Computed values

r²SCAN+rVV10 gives Ba2MgTe3 in Pnma a me* of 0.42 m_e.

r²SCAN+rVV10 predicts that NaAgCaCl4 in Imma has a me* of 0.44 m_e.

r²SCAN+U predicts that BaLaFeO4 in I4mm has a me* of 7.30 m_e.

r²SCAN+rVV10 predicts that AcSI in R-3m has a me* of 1.30 m_e.